[DFT-r2SCAN] C4TaWZr2 (R-3m, No. 166), hydrogen at an interstitial site: binding energy for single-H insertion = -1.44 eV, ΔV on adding one H atom = 5.2 Å3, change in total magnetic moment of the cell on adding one H atom = 0.00 μ_B
[DFT-r2SCAN] ordered Ti3In0.5Ga0.5 (Cmmm, No. 65): shear modulus G = 64 GPa, E-modulus = 161 GPa
[DFT-r2SCAN] LaNi2As2 (P4/nmm), (101) surface, no spin: electron work function = 2.93 eV
[DFT-HSE06] Ca2Hf3O8 (C2/m, No. 12): calculated energy gap = 5.84 eV
[r2SCAN+U] Ca7Cu16LiO32 (P1, No. 1): maximum local moment m_max = 0.08 μ_B, volume magnetization μ_0M = 0.02 T, unsigned degree of spin polarisation at E_F = 85 %, ferromagnetic stabilization energy relative to the lowest competing magnetic order = 4 meV per magnetic atom
[DFT-r2SCAN] Cu2Fe13Si4 (R-3m, No. 166): bulk elastic modulus = 177 GPa
[DFT-r2SCAN] La4NiS3 (P2/c, No. 13): bulk elastic modulus = 71 GPa
[HSEsol] AlCu16Si7Te32YZn7 (Cm, No. 8): calculated energy gap = 0.98 eV